compound; space group; method; crystallographic density Dx [g cm⁻³]; average nearest-neighbor distance ⟨dNN⟩ [Å]; lattice constant a [Å]; c-axis lattice parameter [Å]; average distance from the Si site to its 12 nearest neighbors [Å]
V3Mo3Si2; R32; r2SCAN meta-GGA; 7.577; 2.449; 6.753; 8.270; 2.670